Simulation summary

formula; symmetry; system; method; remark; result
hafnium(IV) oxide; -; primary Hf recoil, monoclinic (baddeleyite), β = 99° with a < b < c, 7-coordinated by O, N = 192, T = 0 K, recoil direction d = [-1 -0.09 0.02], 47° from the direction to a bonded neighbour, 0.8 Å miss distance from the O atom 3.5 Å ahead, one trajectory, recoil energy 51.4 eV; HSE06 on r2SCAN geometries; not checked against measurements; potential energy over the perfect crystal's (at the trajectory's highest frame) 34.20 eV
p(2×2)-O/Pt(111) (0.25 ML, fcc hollow); -; "C atom (in C9H15Pt; bonded to H, 2 C and Pt, and to Pt of the surface) of the adsorbed product of the step Pt(MeCp)Me3 → C9H15Pt* + H* (Pt(MeCp)Me3 dissociates at a C-H bond of the ring's methyl), at a coverage of 0.94/nm²"; r2SCAN on r2SCAN+rVV10 geometries; "the program warned about the relaxation's electronic state; the product may have lower forms"; "Bader charge of C (ground state) -0.17 e; Bader charge of C (with the core hole, counting its charge) -1.13 e; adsorbate's gain of Bader electrons with the core hole (which overstates the charge transfer) 0.76"
monoclinic zirconium(IV) oxide; -; N-La pair (N_O–La_Zr), charge -1, spin 1/2, on the O site with 4 Zr at a mean 2.21 Å, about C1 symmetry, nucleus: Zr with 6 O at 2.05 to 2.36 Å and 1 N at 2.19 Å, 2.19 Å from the atom with the most spin; hybrid DFT (HSE06); this charge is never the stable one; "quadrupole coupling eQVzz/h of ⁹¹Zr -30.8 MHz; field-gradient asymmetry η 0.34; net spin on the atom (in its Voronoi cell) -0.004 electrons; net s spin on the atom (in its PAW sphere) -0.002 electrons; net d spin on the atom (in its PAW sphere) -0.004 electrons; net f spin on the atom (in its PAW sphere) 0.001 electrons"
adsorbate-free β-Si3N4(0001); -; "surface Si atom (bonded to 3 N, and to C of the adsorbate; 0.2 Å below the adsorbate-free surface's top heavy atom) beside reacted dicobalt hexacarbonyl tert-butylacetylene (split into C12H9Co2O6 (on N and Si) and H (on N)), at a coverage of 0.67/nm²"; r2SCAN on r2SCAN+rVV10 geometries; "the surface is metastable, as it has a lower form; other products may be lower"; "Bader charge of Si (ground state) 3.02 e; Bader charge of Si (with the core hole, counting its charge) 2.77 e"
glassy La2O3; -; reaction La-O + H2O → La-OH + H-O of one molecule with one La-O bond, one representative bond of length 2.34 Å between the attacked La (bound to 7 O) and the departing O (bound to 4 La, at 96°, 102° and 102° to the bond); rev-vdW-DF2 on r2SCAN+rVV10 geometries; "barely checked against measurements; a learned potential made the glass; other bonds change too; probably about 0.2 eV too low, to judge by coupled cluster on molecules; the search is unsure in glasses with a metal; the attacked bond doesn't fully break"; transition-state energy (relative to the free gas and the empty glass) 0.39 eV
reaction Ni(tmeda)Cl2* → NiCl2* + tmeda* on Ni/Si-terminated NiSi(111) precovered with 2.6 Si per nm²; -; 1.54 nm² cell, tmeda: tetramethylethylenediamine; harmonic transition-state theory on r2SCAN+rVV10//rev-vdW-DF2; "the same calculation in rev-vdW-DF2 missed its lab check on clean surfaces' barriers; the saddle has no imaginary mode on a rigid slab; the surface itself rearranges; DFT didn't follow the whole path; may be too fast, as any rise to the separated fragments isn't counted; may be bound too weakly, as this method favours another spin; further bonds break past the saddle"; log10 of the reaction probability per collision from the gas (300 °C) -0.3
transition state for diffusion of H into the Mo/Si-terminated tetragonal MoSi2(110) surface; -; 1.9 hydrogen atoms nm⁻², on the path linking the energetically preferred shallow (≤ 2.15 Å) and deeper (2.15–4.3 Å) subsurface positions; rev-vdW-DF2; -; "height of H above the clean surface's top atoms -2.16 Å; distance from H to the nearest Si 1.62 Å; distance from H to the nearest Mo 1.71 Å; Bader charge of H -0.71 e"
coherent, periodic multilayer of rock-salt-type MgO and CaO with layers parallel to (111); -; 3/1 cation-layer stacking, stress-free; r2SCAN+rVV10; not checked against measurements; energy relative to 0.75 rock-salt MgO + 0.25 rock-salt CaO 149.6 meV per formula unit
amorphous In-Zn oxide (In:Zn = 2:1); -; "Zn atom (bonded to 4 O; to 5 O without the defect; 2.35 Å from the defect) at an O vacancy holding two H (charge 0; as two H on metals; the missing O was bonded to 1 In and 2 Zn; nearest metals Zn at 2.0 Å, In at 2.1 Å, Zn at 2.3 Å, In at 3.4 Å and In at 3.4 Å)"; DFT (r2SCAN); "not checked against measurements; a learned potential made the glass; with the core hole its sign may differ"; "initial-state Zn 1s binding-energy shift (relative to its element's mean in the defect-free film) -0.24 eV; initial-state Zn 1s binding-energy shift (relative to the same atom without the defect) 0.25 eV"
interstitial H in amorphous In-Ti oxide (In:Ti = 5:1); -; mean over sites; DD-PBE0; "a learned potential made the glass; not checked against measurements; leaves out levels buried in the valence band, so may be too shallow; some of its traps are shallow in r2SCAN, and may ionise in a larger cell"; filled Kohn-Sham defect level relative to the conduction band minimum (charge -1, as a hydroxyl beside two trapped electrons) -1.60 eV
amorphous LaAlO3; -; reaction Al-O + CH3OH → Al-OCH3 + H-O of one molecule with one Al-O bond, lowest found in a search over such bonds; rev-vdW-DF2 on r2SCAN+rVV10 geometries; "barely checked against measurements; a learned potential made the glass; probably about 0.2 eV too low, to judge by coupled cluster on molecules; the search is unsure in glasses with a metal; the molecule may have easier ways to react; the attacked bond doesn't fully break"; transition-state energy (relative to the free gas and the empty glass) 0.71 eV
zinc-blende gallium monophosphide; F-43m; Os replacing Ga (Os_Ga), charge 0, spin 1/2, about C3v symmetry, nucleus: Ga with 4 P at 2.36 to 2.37 Å, 3.93 Å from the atom with the most spin, mean of 3 alike; DD-PBE0 on HSE06 geometries; -; net spin on the atom (in its Voronoi cell) 0.036 electrons